Simulation summary

Formula	Symmetry	Method	Incompressibility [GPa]	experiment
TiTa3Si2	Fmm2	HSE06 hybrid DFT	214	-
Cs2AgSb	Cmcm	GAM	11	-
Ni4BP	P4/mmm	SevenNet-l3i5 (machine-learned potential)	191	-
Zr8CuRuRh2	I4/mmm	GGA-PBEsol	141	-
CdSiF6	Fm-3m	AM05	79	-
Na3VS3Se	R3m	GGA-PBEsol	9	-
ordered Zn0.5Cd1.5As2O7	C2	GGA-PBEsol	101	-
Ga2B2AsSb3	R3m	MACE-MPA-0 (machine-learned potential)	66	-
V6Mo3Ti2Cr	Immm	GGA-PBEsol	202	-
LaTeO	I4/mmm	GGA-PBEsol	68	-
Y2VSbO8	I-4m2	PET-OMAD-S (machine-learned potential)	130	-
Rb2I2BrCl3	R3m	GGA-PBEsol	11	-
Co4Ni3Pt3Cu2	I4/mmm	GGA-PBEsol	231	-
HgGa4Bi4Se	R3m	GGA-PBEsol	42	-
HfTi2S4Se2	P-3m1	rVV10	39	-
CaAuZn2Ge	I4mm	GGA-PBEsol	79	-
SrAgP	P-6m2	SevenNet-0 (machine-learned potential)	60	-
Mg4LaZn	P4/mmm	HSE06 hybrid DFT	38	-
TiAl	P63/mmc	GGA-PBEsol	112	TiAl (γ, P4/mmm): bulk modulus 110 GPa (298 K)
CuC2P3	Cmcm	rVV10	41	-
Zr2In	I4/mmm	GGA-PBEsol	100	-
NbRuPtAl	I-4m2	HSE06 hybrid DFT	243	-
Pd2AuIn2	P3m1	GGA-PBEsol	124	-
HgSnBiP	I212121	PET-OMat-S (machine-learned potential)	39	-